DFT results

formula  space group  system  theory  remark  result
ordered PbSe0.4Te0.6(1 0 0)  Immm  4.4 Å thick  r²SCAN+rVV10  doubtful: the cells may differ in a second way, such as a distortion that only some of them made, so their differences needn't come from the stated change  γ_surf 0.34 J m⁻²
Hf2SnS5Se  -  2D sheet  DFT-r2SCAN  -  ionization energy 6.61 eV
Rh2NiAl4(0001)  R-3m  6.7 Å thick  DFT-PBEsol  -  electronic density of states near the Fermi level (within about 0.2 eV) 0.499 states/eV per atom
NbAsSe5  P2_1/m  -  rev-vdW-DF2  doubtful: it includes the strain energy of another functional's geometry  ΔEf -0.42 eV atom⁻¹
Sn2O3  C2/m  sheet, 1 layer  rVV10  -  EA 3.75 eV
Ni3AuZn2(1 1 0)  P4/mmm  7.9 Å thick  DFT-r2SCAN  -  vacuum work function 4.85 eV
Ba2OsHO6  Cm  Rb substituting for Ba, 1 in 10  HSE12s  not the ground state  computed electronic gap between occupied and empty levels 1.369 eV; total magnetic moment per cell 4 μB; largest local spin magnetic moment μ_spin 0.469 μB
H6AlO4Br  C2/c  sulfur substitutional on bromine, on 1 of 4 sublattice sites  SevenNet-0+D3(BJ) (machine-learned potential)  -  energy of substitution 2.47 eV
La4MnOSe6  P6_3mc  antimony substitutional on selenium (5-fold site), on 1 of 12 sublattice sites  DFT-r2SCAN  -  total magnetic moment per cell 9 μB; largest local spin magnetic moment μ_spin 4.339 μB
Fe  -  (0001) film, about 8 Å thick  DFT-PBEsol  -  vacuum work function 5.35 eV
Au6InSb  P-6m2  -  DFT-PBEsol  -  density 15.98 g cm⁻³; average nearest-neighbor distance 2.922 Å; unit-cell parameter a 6.004 Å; unit-cell parameter c 4.722 Å; average distance between Au and its 12 nearest neighbours 2.963 Å
SrLaGe4  I-4m2  -  TM  doubtful: it includes the strain energy of another functional's geometry  ΔEf -0.67 eV atom⁻¹
Sr2Ag2In(1 0 0)  C2/c  5.1 Å thick  DFT-PBEsol  -  γ_surf 0.63 J m⁻²
ScHf2Si2  P4/mbm  tin substitutional on silicon, on 1 of 12 sublattice sites  N12-SX  -  electronic density of states near the Fermi level (within about 0.4 eV) 0.569 states/eV per atom
Mg3S2Te  Cm  -  DFT-HSE06  -  computed band-gap energy 3.02 eV
Rh3Al  P4/mbm  neutral Rh-on-Al antisite, 32-atom cell, Al-rich  DFT-r2SCAN  -  defect formation enthalpy ΔHf 3.38 eV
NbSnS2Se2  C2/m  2D sheet, 2-layer stack  DFT (LDA)  -  electronic density of states near the Fermi level (within about 0.2 eV) 0.445 states/eV per atom
ZrSnS3Se  P3m1  -  r²SCAN+D3(BJ)  -  unit-cell parameter a 3.693 Å; unit-cell parameter c 24.04 Å
CsCl-type CaPd  Pm-3m  neutral O interstitial, 32-atom cell  DFT-PBEsol  -  electronic density of states near the Fermi level (within about 0.4 eV) 0.350 states/eV per atom
Y5GeTe4(0 0 1)  I4/m  9.0 Å thick  HSEsol  -  electronic density of states near the Fermi level (within about 0.2 eV) 0.384 states/eV per atom
zinc oxide(1 0 0)  Pbca  8.2 Å thick  optB86b-vdW  doubtful: it includes the strain energy of another functional's geometry  γ_surf 0.80 J m⁻²
Ni3Co2Pt  Pm  -  DFT-r2SCAN  -  electronic density of states near the Fermi level (within about 0.4 eV) 0.972 states/eV per atom; spin polarization near EF -69.85 %; largest local spin magnetic moment μ_spin 2.050 μB; alloy formation enthalpy from the P2/m parent compounds NiPt and NiCo 10.84 meV per atom
ordered InTe0.25Se0.5S0.25  -  2D sheet  DFT-HSE06  -  mixing enthalpy ΔH_mix with respect to In4Se3S and In4Te3S in the same 2D structure 1.362 meV per atom
SrLaAu3(0 0 1)  Cmcm  4.6 Å thick  DFT-HSE06  -  computed band-gap energy 0.00 eV